## ZrTaCoB6 (Pmma)
r2SCAN results
formation energy from the elements: -0.67 eV per atom

## double perovskite ReSr2LiO6 (I4/m, tetragonal)
PBE results
density: 6.13 g/cc
E_coh: 5.51 eV per atom

## VB4 (Immm)
PBE results
density: 3.98 g/cc
E_coh: 6.38 eV per atom
Fermi-level density of states: 0.33 per eV per atom

## CsAc2CuSe4 (Cmcm), compare: mixture
RPBE against the same mixture results
RPBE energy relative to the mixture of competing phases: -13 meV per atom

## CdNdCsTe3 (Cmcm, orthorhombic)
HSE06 results
remark: 4f levels left out
calculated E_gap: 2.22 eV

## cubic perovskite KMnF3 (Pm-3m), transition: Néel
r2SCAN+U fit to orders results
paramagnetic Curie temperature θp by total-energy mapping of magnetic orders: -134 K
spin-wave bandwidth (total-energy mapping method): 13 meV
spin-wave velocity (total-energy mapping): 4.7 km/s
expt.: Curie-Weiss temperature = -158 K (single crystal, Curie-Weiss fit above 200 K, magnetic susceptibility)

## Th2Y2O7 (R-3m, rhombohedral)
DD-r2SCANH with spin-orbit coupling results
calculated E_gap: 6.57 eV

## Cs6Pd2Pt (P-62m)
PBE results
total magnetic moment per atom: 0.00 μB per atom